Computed values

At the r²SCAN level, NaCo3CrS5 (space group R3m) shows a formation energy of -0.79 eV/atom.
According to r2SCAN+rVV10, Bi₃Te₃Cl₂F (space group No. 157) has a formation energy of -0.87 eV/atom.
According to r²SCAN, BaAuSn₃ (space group No. 107) has a formation energy of -0.56 eV/atom.
At the r2SCAN+rVV10 level, K2Ag3Mn3Te6 (space group Imm2) shows a formation energy of -0.56 eV/atom.
According to r²SCAN, NiCu₂Zn (space group No. 123) has a formation energy of -0.12 eV/atom.
According to r²SCAN, U₂ZrSe₃S₃ (space group No. 189) has a formation energy of -1.65 eV/atom.
At the GGA-PBE level, TiTa₂Os₄IrB₂ (space group No. 127) shows a formation energy of -0.51 eV/atom.
At the r²SCAN level, ordered Cd₀.₂Zn₀.₈ (space group No. 164) shows a formation energy of 0.08 eV/atom.
According to r2SCAN+rVV10, Rb₄Tl₄SrO₅ (space group No. 139) has a formation energy of -1.20 eV/atom.
At the r2SCAN+rVV10 level, K₂Mn₂OSe₂ (space group No. 139) shows a formation energy of -1.41 eV/atom.
At the r2SCAN+rVV10 level, Co5S4Br2 (space group P-3m1) shows a formation energy of -0.40 eV/atom.
At the r²SCAN level, ThNiPb (space group No. 216) shows a formation energy of -0.57 eV/atom.